First-principles data

Ga4 Mg3 Y2 (space group Cmce) / r2SCAN meta-GGA / colour CIELAB (L*) 83 / colour CIELAB (a*) -1 / colour CIELAB (b*) 1 / colour CIELAB (C*) 1
SrIr3B2 (space group P6/mmm) / r2SCAN meta-GGA / colour CIELAB (L*) 73 / colour CIELAB (a*) -3 / colour CIELAB (b*) 1 / colour CIELAB (C*) 3
La4TaN5 (space group I4) / r2SCAN meta-GGA / colour CIELAB (L*) 48 / colour CIELAB (a*) -1 / colour CIELAB (b*) -10 / colour CIELAB (C*) 10
Cu1 Pd3 (space group I4/mmm) / r2SCAN meta-GGA / colour CIELAB (L*) 85 / colour CIELAB (a*) 2 / colour CIELAB (b*) 3 / colour CIELAB (C*) 3
Co1 Ga3 Zr2 (space group P6$_{3}$/mmc) / r2SCAN meta-GGA / colour CIELAB (L*) 75 / colour CIELAB (a*) -1 / colour CIELAB (b*) 0.00 / colour CIELAB (C*) 1
ordered Rb$_{0.5}$K$_{0.5}$Hg$_{0.5}$Zn$_{0.5}$As (space group P3m1) / r2SCAN+rVV10 / colour CIELAB (L*) 63 / colour CIELAB (a*) -6 / colour CIELAB (b*) -4 / colour CIELAB (C*) 7
Pd1 Sc1 Si2 (space group Cmcm) / r2SCAN meta-GGA / colour CIELAB (L*) 76 / colour CIELAB (a*) 1 / colour CIELAB (b*) 1 / colour CIELAB (C*) 1
Ni1 Sb7 Zr3 (space group Pnma) / r2SCAN meta-GGA / colour CIELAB (L*) 78 / colour CIELAB (a*) 2 / colour CIELAB (b*) 0.00 / colour CIELAB (C*) 2
Bi1 Sn2 Zn1 (space group R3m) / r2SCAN+rVV10 / colour CIELAB (L*) 88 / colour CIELAB (a*) 5 / colour CIELAB (b*) -2 / colour CIELAB (C*) 6
Au4 Ca5 (space group P2$_{1}$/c) / r2SCAN meta-GGA / colour CIELAB (L*) 88 / colour CIELAB (a*) -5 / colour CIELAB (b*) 10 / colour CIELAB (C*) 11
AlB2-type ZrB2 (space group P6/mmm) / r2SCAN meta-GGA / colour CIELAB (L*) 78 / colour CIELAB (a*) -1 / colour CIELAB (b*) 3 / colour CIELAB (C*) 3
Ir1 Mo3 V4 (space group P4/mmm) / r2SCAN meta-GGA / colour CIELAB (L*) 82 / colour CIELAB (a*) 1 / colour CIELAB (b*) 1 / colour CIELAB (C*) 2
Au1 Cs1 O1 Rb2 (space group P4/mmm) / r2SCAN+rVV10 / colour CIELAB (L*) 42 / colour CIELAB (a*) -1 / colour CIELAB (b*) -3 / colour CIELAB (C*) 3
AuRhTe4 (space group C2/m) / r2SCAN+rVV10 / colour CIELAB (L*) 84 / colour CIELAB (a*) -1 / colour CIELAB (b*) 3 / colour CIELAB (C*) 3
ErCu4Cd (space group F-43m) / r2SCAN meta-GGA / colour CIELAB (L*) 85 / colour CIELAB (a*) 0.00 / colour CIELAB (b*) 11 / colour CIELAB (C*) 11
Ga1 Ru4 Ta3 (space group P4/mmm) / r2SCAN meta-GGA / colour CIELAB (L*) 78 / colour CIELAB (a*) 0.00 / colour CIELAB (b*) -2 / colour CIELAB (C*) 2